DFT results

According to DFT-PBE, orthorhombic KTiF5 (C2221, orthorhombic) has a density ρ of 2.48 g/cm^3, a signed distance to the hull of all other phases (positive above) of -26 meV/atom and a cohesive energy of 5.03 eV/atom.

At the DFT-PBE level, Li15Mg2Si3 (R-3m) shows a density ρ of 1.20 g/cm^3, a signed distance to the hull of all other phases (positive above) of 27 meV/atom, a cohesive energy of 2.21 eV/atom and a D(EF) of 0.20 per eV per atom.

According to DFT-PBE, GdMg9 (R-3m) has a density ρ of 2.59 g/cm^3, a signed distance to the hull of all other phases (positive above) of 31 meV/atom, a cohesive energy of 1.72 eV/atom and a D(EF) of 0.65 per eV per atom.

According to r²SCAN+U+rVV10, rhombohedral Ca2Mn2AsCl5 (R-3m, rhombohedral) has a density ρ of 2.96 g/cm^3 and a signed distance to the hull of all other phases (positive above) of -38 meV/atom.

According to DFT-r2SCAN, orthorhombic NaLiLu2O4 (Pmma, orthorhombic) has a density ρ of 7.52 g/cm^3, a signed distance to the hull of all other phases (positive above) of 18 meV/atom and a cohesive energy of 5.94 eV/atom.

At the DFT-PBE level, ThAs2 (P4/nmm) shows a density ρ of 8.72 g/cm^3, a signed distance to the hull of all other phases (positive above) of 8 meV/atom, a cohesive energy of 5.12 eV/atom and a D(EF) of 0.35 per eV per atom.

At the DFT-r2SCAN level, hexagonal ScMn6Ga2Sn4 (P6/mmm, hexagonal) shows a density ρ of 6.99 g/cm^3, a signed distance to the hull of all other phases (positive above) of 7 meV/atom, a cohesive energy of 3.44 eV/atom and a D(EF) of 0.45 per eV per atom.

According to r²SCAN+rVV10, orthorhombic KSi2N3 (Cmc21, orthorhombic) has a density ρ of 3.41 g/cm^3, a signed distance to the hull of all other phases (positive above) of 11 meV/atom and a cohesive energy of 5.34 eV/atom.